{"formula": "amorphous Al2O3 with 7.2 OH per nm²", "case": "reaction O-H* + MoO2Cl2 → O-MoO2Cl* + HCl at a full inhibitor layer of phenol (bound by phenol + OH* → C6H5O* + H2O; 3.6 per nm²), less one molecule per cell,, 1.11 nm² cell, gas at 10 Pa", "xc": "transition-state theory on rev-vdW-DF2//r2SCAN+rVV10", "remark": "not checked against measurements; one patch of a glass that a learned potential made; the slab has a lower form; with estimated vibrations", "log10(r_net / s⁻¹) per site at 250 °C, competing reactions neglected": -0.7, "log10(r_net / s⁻¹) per site at 400 °C, competing reactions neglected": -0.8, "log10(r_net / s⁻¹) per site at 550 °C, competing reactions neglected": -0.8}